When an unsupported 6-cation-layer (001) slab cleaved from ferroelectric o-HfO2 (Pca21) (polar c axis, 1×2 supercell, 2 OH⁻ adsorbed on the positive surface and as many H⁺ on the negative surface per 52 Å² cell) is calculated with r2SCAN+rVV10 (remark: not checked against measurements; sensitive to the arrangement of H; the k-mesh can miss a band edge), the electron affinity (from the bulk band edge, polarization's positive face) is 1.87 eV and the electron affinity (from the bulk band edge, polarization's negative face) is 0.79 eV.